{"formula": "Rh3In2S2", "sg": "R-3m", "xc": "DFT-r2SCAN", "phonon-limited resistivity at 300 K along the best direction in r2SCAN [μΩ cm]": 54.11}
{"formula": "LiH (lithium hydride)", "sg": "P63/mmc", "xc": "DFT-r2SCAN", "calculated least direct gap [eV]": 5.55}
{"formula": "KWB3O8", "sg": "P1", "xc": "DFT-r2SCAN", "electronic permittivity by r2SCAN": 2.70}
{"formula": "BaPd4As4", "sg": "I4/m", "xc": "DFT-r2SCAN", "formation energy [eV/atom]": -0.5}